Calculated properties

With VASP (LAK), we obtain for the cation-first Al3InAsSb3/Ga3InSb4 interface with Ga3InSb4 under +0% strain (remark: positive if it keeps its carrier in the second material) a valence-band offset ΔEv of 0.412 eV and a conduction-band offset ΔEc of 0.225 eV. With VASP (PBE), we obtain for the cation-first GaInP2/GaAs interface with GaAs under −1% strain (remark: positive if it keeps its carrier in the second material) a valence-band offset ΔEv of 0.363 eV and a conduction-band offset ΔEc of 0.197 eV. Calculations on the cation-first InAs/Al2In2AsSb3 interface with Al2In2AsSb3 under −1% strain with VASP (PBE) (remark: positive if it keeps its carrier in the second material) yield a valence-band offset ΔEv of 0.249 eV and a conduction-band offset ΔEc of -0.887 eV. Calculations on InP on Ga3InAs4 at +0.5% strain, cation first, with Se–Zn pairs with VASP (PBE) (remark: positive if it keeps its carrier in the second material) yield a valence-band offset ΔEv of -0.254 eV and a conduction-band offset ΔEc of 0.914 eV. With HSE06 with PBE spin-orbit shift and PBE potential alignment, we obtain for the anion-first AlInAs2/Al3GaAs2Sb2 interface with Al3GaAs2Sb2 under −2% strain (remark: positive if it keeps its carrier in the second material) a valence-band offset ΔEv of 0.335 eV and a conduction-band offset ΔEc of 0.163 eV. Calculations on In2PAs on AlGaSb2 at −1% strain, cation first with VASP (LAK) (remark: positive if it keeps its carrier in the second material) yield a valence-band offset ΔEv of 0.616 eV and a conduction-band offset ΔEc of -0.477 eV. With HSE06 with PBE spin-orbit shift and PBE potential alignment, we obtain for the cation-first MgZn3Se2Te2/Ga2In2PAs3 interface with Ga2In2PAs3 under +0% strain (remark: positive if it keeps its carrier in the second material) a valence-band offset ΔEv of 0.891 eV and a conduction-band offset ΔEc of 0.181 eV. With VASP (LAK), we obtain for the cation-first ZnCdSe2/GaInAs2 interface with GaInAs2 under +0% strain (remark: positive if it keeps its carrier in the second material) a valence-band offset ΔEv of 1.09 eV. Calculations on the cation-first GaIn3As4/In2AsSb interface with In2AsSb under +0.5% strain with our DFT code (LDA) (remark: positive if it keeps its carrier in the second material) yield a valence-band offset ΔEv of 0.0886 eV and a conduction-band offset ΔEc of -0.227 eV. With VASP (PBE), we obtain for the cation-first CdS/GaIn3As4 interface with GaIn3As4 under +0% strain (remark: positive if it keeps its carrier in the second material) a valence-band offset ΔEv of 1.25 eV and a conduction-band offset ΔEc of 0.0424 eV. With our DFT code (PBE), we obtain for the cation-first Al2AsSb/Ge3Sn interface with Ge3Sn under −1.2% strain (remark: positive if it keeps its carrier in the second material) a valence-band offset ΔEv of 0.989 eV and a conduction-band offset ΔEc of 0.473 eV. With our DFT code (PBE), we obtain for Si5Ge3 on Ge3Sn at −1.2% strain (remark: positive if it keeps its carrier in the second material) a valence-band offset ΔEv of 0.554 eV and a conduction-band offset ΔEc of 0.291 eV.